| compound | space group | system | functional | result | experiment |
|---|---|---|---|---|---|
| cubic GaAs | - | (1 1 0)-oriented surface, thickness t = 6.0 Å | HSE06@PBE | calculated band gap 0.76 eV | bulk GaAs (zincblende, F-43m): band gap 1.43 eV |
| NiCu5 | C2/m | - | DFT (PBE) | formation energy from the elements 0.01 eV per atom | - |